First-principles data

Compound & Symmetry & Case & Theory & Remark & Result \\
\hline
B4 V1 Zr2 & Immm, orthorhombic & +2.4% biaxial strain in the (001) plane & PBEsol & - & density of states within about 0.2 eV of the Fermi energy 0.484 states/eV per atom; ΔE vs. the undeformed cell 15.53 meV atom⁻¹; mean in-plane stress (negative in compression) 9.427 GPa \\
Au1 Cu1 Sn1 & I4/mmm, tetragonal & - & PBEsol & - & density of states within about 0.2 eV of the Fermi energy 0.295 states/eV per atom \\
La1 Pd1 Si1 & I41md, tetragonal & +2.25% uniaxial strain along [110], other dimensions held & OFR2 & - & density of states within about 0.2 eV of the Fermi energy 0.622 states/eV per atom; ΔE vs. the undeformed cell 4.356 meV atom⁻¹; tension-positive uniaxial stress 2.954 GPa \\
Pd4Si & Cmmm & - & r2SCAN+SOC & - & density of states within about 0.2 eV of the Fermi energy 0.388 states/eV per atom \\
Hf1 Ni5 & Cmmm, orthorhombic & +3% biaxial strain in the (100) plane, other dimensions held & HISS & - & density of states within about 0.2 eV of the Fermi energy 0.351 states/eV per atom; ΔE vs. the undeformed cell 27.37 meV atom⁻¹; mean in-plane stress (negative in compression) 11.47 GPa \\
In1 Sb1 & I4/m, tetragonal & on the lattice of InBi & LDA & doubtful & density of states within about 0.2 eV of the Fermi energy 0.504 states/eV per atom \\
Pd3In & Pm-3m & - & HSE06 & - & density of states within about 0.2 eV of the Fermi energy 0.487 states/eV per atom; average v_F 5.233 10⁵ m/s \\
Ba1 Ga1 Sr2 & P4mm, tetragonal & - & OFR2 & - & density of states within about 0.2 eV of the Fermi energy 0.835 states/eV per atom; average v_F 3.001 10⁵ m/s \\
HfAsP & P4/nmm & - & HSE06 & - & density of states within about 0.2 eV of the Fermi energy 0.290 states/eV per atom \\
In1 Mg3 N1 & Pm-3m, cubic & - & LAK & - & density of states within about 0.2 eV of the Fermi energy 0.270 states/eV per atom \\
Fe1 O6 Sr2 Zr1 & Fm-3m, cubic & - & vdW-DF & - & density of states within about 0.2 eV of the Fermi energy 0.406 states/eV per atom; spin polarization P close to the Fermi level -99.89 %; maximum site-projected spin moment 1.721 μB \\
Al3 Si1 & Pm-3m, cubic & on the lattice of Al3Ge & PBEsol+D3(BJ) & doubtful & density of states within about 0.2 eV of the Fermi energy 0.449 states/eV per atom; average v_F 9.998 10⁵ m/s \\